* Zn8Pt3 (C2/m, no. 12): r²SCAN colour CIELAB (L*) 78, colour CIELAB (a*) 2, colour CIELAB (b*) -2, colour CIELAB (C*) 3